Simulation summary

HgZn4STe4 (Imm2) | PBEsol | volume 27 Å^3/atom
N4Ti2Zr (Cmcm), substitutional Sb on the Ti site (Sb_Ti), with 25% antimony | PBEsol | DOS near E_F (about ±0.4 eV) 0.148 states/eV per atom
tantalum pentoxide (Pmmn), substitutional Y on the Ta site (Y_Ta), with 12.5% yttrium | PBEsol (remark: doubtful: the moment doesn't fit the electron count, so bands are partly filled on this k-mesh) | net spin magnetic moment per cell 0.875 Bohr magnetons | max. atomic spin moment m_s 0.455 Bohr magnetons
(1 1 0)-oriented PdRh2Ru surface (P4/mmm), 3.8-Å-thick slab | r2SCAN+SOC | theoretical E_g 0.0 eV
(0 0 1)-oriented Br7Mn2Rb3 surface (I4/mmm), 13.6-Å-thick slab | LDA (remark: not the ground state) | surface formation energy 0.2 J m-2
Ni2Pt4TaV (C222) | N12 | DOS near E_F (about ±0.4 eV) 0.770 states/eV per atom | electron spin polarization in an energy window around E_F 7.58 % | max. atomic spin moment m_s 0.397 Bohr magnetons
Cr5MnSi2 (P-4m2), neutral vacant Si site (Va_Si), simulation box of 32 atoms | PBEsol | DOS near E_F (about ±0.4 eV) 0.771 states/eV per atom
ordered Hf0.5Ti0.5C (R3m) | PBEsol | formation energy per atom -0.9 eV atom⁻¹